## CsBiHf2S6 in C2/m, monoclinic
r²SCAN+rVV10 results
Wulff-shape surface energy Σγ_hkl A_hkl/ΣA_hkl: 0.33 J/m²
fraction of the Wulff shape covered by the predominant {hkl} family: 31 %
Wulff shape flatness: 1.12
Wulff shape elongation: 1.35
sphericity of the Wulff shape: 0.87
energy of formation for a particle 5 nanometres in size: -1.352 eV/atom

## Lu2TaAlC2 in P63/mmc, hexagonal
DFT (r2SCAN) results
Wulff-shape surface energy Σγ_hkl A_hkl/ΣA_hkl: 1.50 J/m²
Wulff shape flatness: 1
Wulff shape elongation: 1.08
sphericity of the Wulff shape: 0.90
energy of formation for a particle 5 nanometres in size: -0.411 eV/atom